Cu1 In1 Nb1 Rh1 (space group F-43m, no. 216) by r²SCAN -> first-neighbor distance r(Nb–Cu) 2.74 Å, first-neighbor distance r(Nb–Rh) 2.74 Å, first-neighbor distance r(Rh–In) 2.74 Å
W12SiB6 (space group Im-3) by r²SCAN -> B–B nearest-neighbor distance 1.72 Å, first-neighbor distance r(W–B) 2.23 Å, first-neighbor distance r(W–Si) 2.71 Å
Au1 Fr5 O2 Po1 (space group P4/mmm, no. 123) by r²SCAN+rVV10 -> first-neighbor distance r(Au–O) 2.00 Å, first-neighbor distance r(Fr–O) 2.94 Å, first-neighbor distance r(Fr–Po) 4.08 Å
Cu1 Rh5 Ti4 (space group P4/mmm, no. 123) by r²SCAN -> first-neighbor distance r(Ti–Rh) 2.55 Å, first-neighbor distance r(Rh–Cu) 2.64 Å
Bi2 Hf1 P2 Zr3 (space group P3m1, no. 156) by r²SCAN -> first-neighbor distance r(Hf–P) 2.58 Å, first-neighbor distance r(Zr–P) 2.60 Å, first-neighbor distance r(Hf–Bi) 3.01 Å, first-neighbor distance r(Zr–Bi) 3.03 Å
As2 S6 Sn3 (space group P-3, no. 147) by r²SCAN+rVV10 -> first-neighbor distance r(As–S) 2.27 Å, first-neighbor distance r(Sn–S) 2.87 Å
Br2 H1 Pa1 (space group R3m, no. 160) by r²SCAN+rVV10 -> first-neighbor distance r(Pa–H) 2.22 Å, first-neighbor distance r(Pa–Br) 3.02 Å
Ag3 Na2 Zn1 (space group R-3m, no. 166) by r²SCAN -> first-neighbor distance r(Ag–Zn) 2.71 Å, first-neighbor distance r(Na–Ag) 3.16 Å
O5 P1 Pb1 Sb1 (space group P-1, no. 2) by r²SCAN -> first-neighbor distance r(P–O) 1.54 Å, first-neighbor distance r(Sb–O) 1.99 Å, first-neighbor distance r(Pb–O) 2.44 Å
Bi1 In5 Sn1 (space group P4/mmm, no. 123) by r²SCAN -> In–In nearest-neighbor distance 3.18 Å, first-neighbor distance r(In–Sn) 3.18 Å, first-neighbor distance r(In–Bi) 3.25 Å
Ba4SbI3 (space group P2/c) by r²SCAN+rVV10 -> first-neighbor distance r(Ba–Sb) 3.36 Å, first-neighbor distance r(Ba–I) 3.48 Å
Ba3 O12 Re2 Sr1 Yb2 (space group Cm, no. 8) by r²SCAN -> first-neighbor distance r(Re–O) 1.94 Å, first-neighbor distance r(Yb–O) 2.20 Å, first-neighbor distance r(Sr–O) 2.73 Å, first-neighbor distance r(Ba–O) 2.77 Å